DFT results

Ag2GaBS4 in I-4, No. 82, (100) surface plane, 13.7 Å film
functional: r2SCAN+rVV10
conduction band minimum below the vacuum level: 4.44 eV

WMoS3Se in Pmn21
functional: HSE06+D3
volume: 18.4 Å³/atom

magnesium molybdate in C2/c, No. 15, two-dimensional crystal, 2 layers
functional: r2SCAN+D3(BJ)-ATM
VBM depth below vacuum: 8.42 eV

L12 FePd3, Sb_Fe defect, 25% Sb
functional: r²SCAN
cell parameter a: 3.902 Å
doped-site bond distance d_avg, averaged over the 12 nearest neighbours: 2.795 Å
volume change per atom: 3.242 %

Pd3Au2In2Sn in R3m, (11-20) surface, 4.4 Å film
functional: GAM
remark: doubtful: it includes the strain energy of another functional's geometry
surface energy γ: 0.54 J/m^2

BaAu2GeTe4 in I222, No. 23, Sn_Ge defect, 1 in 4
functional: HSE06
remark: doubtful: it includes the strain energy of another functional's geometry
energy of substitution: -0.29 eV

Zr2Ti2PdAu in I-4m2, No. 119
functional: r²SCAN
calculated VBM–CBM gap: 0.00 eV

Y2Mo2Ge2C, (100) surface slab, about 9 Å thick (on the ordered crystal's own axes), with Cr for the outermost Mo
functional: HSE06
remark: doubtful
WF: 3.36 eV

Hf2Nb2CN3 in P4/mmm, No. 123, neutral V_Nb defect, 32-atom cell
functional: HSE06
density of states within about 0.4 eV of the Fermi energy: 0.277 states/eV per atom

GaAlP2 in R-3m, No. 166, (11-20) surface plane, 7.7 Å film
functional: r²SCAN
conduction band minimum below the vacuum level: 4.23 eV

Zr2PtPdGa2 in P-6m2, No. 187, (11-20) surface plane, 6.7 Å film
functional: r²SCAN
WF: 4.55 eV

MgWPt2 in P4/mmm, No. 123, Ag_Mg defect, 1 in 8
functional: PBEsol
energy of substitution: 0.76 eV